First-principles data

half-Heusler YPdSb (F-43m) / r²SCAN+rVV10 / cell volume per atom 23.4 A^3/atom